Computed values

When calcium at the gallium position complexed with tin at the gallium position in GaN (gallium(III) nitride) (charge +1, spin 1/2, about C1 symmetry, nucleus: Ga with 4 N at 1.92 to 1.95 Å, 1.95 Å from the atom with the most spin) is calculated with r²SCAN on HSE06 geometries, the e²qQ/h for ⁶⁹Ga is 17.0 MHz and the Voronoi spin population of the atom is -0.008 electrons.